amorphous indium gallium zinc oxide with an atomic ratio of In:Ga:Zn = 10:1:1, O atom (bonded to 2 In and 1 Zn; 3.26 Å from the defect) at an O vacancy (charge 0; the missing O was bonded to 3 In and 1 Zn; nearest metals In at 2.1 Å, In at 2.1 Å, Zn at 2.6 Å, In at 2.9 Å and Zn at 3.7 Å) / r2SCAN (remark: not checked against measurements; a learned potential made the glass; with the core hole its sign may differ) / initial-state O 1s binding-energy shift (relative to its element's mean in the defect-free film) -0.72 eV / initial-state O 1s binding-energy shift (relative to the same atom without the defect) -0.23 eV
α-aluminium oxide, complex formed by gallium replacing aluminum and carbon replacing aluminum, charge 0, spin 1/2, about C1 symmetry, nucleus: O with 1 C at 1.38 Å, 2 Al at 1.95 to 2.15 Å and 1 Ga at 2.23 Å, 1.38 Å from the atom with the most spin / HSE06 (remark: this charge is never the stable one) / net p spin on the atom (in its PAW sphere) 0.041 electrons
zinc-blende AlAs [F-43m], C on As's site, charge -1, Td symmetry, local vibrational mode: the 2nd highest of 4, mostly of atoms other than the defect's C, 3-fold degenerate, in a phonon gap / r2SCAN (remark: its lab check passed, but had no case like this) / harmonic wavenumber 310 cm-1 / harmonic wavenumber (64-site cell, one k-point) 310 cm-1
rhombohedral lanthanum aluminum oxide, complex formed by strontium replacing lanthanum and hafnium replacing aluminum, charge 0, atom: O with 1 Al at 1.85 Å, 1 Hf at 2.01 Å, 3 La at 2.53 to 2.99 Å and 1 Sr at 2.79 Å, 2.0 Å from the defect / r²SCAN ΔSCF (remark: such values missed their lab check) / core-level O 1s binding-energy shift (relative to the perfect crystal) 0.28 eV / initial-state part of the O 1s shift (relative to the perfect crystal) 0.33 eV / final-state (screening) part of the O 1s shift (relative to the perfect crystal) -0.05 eV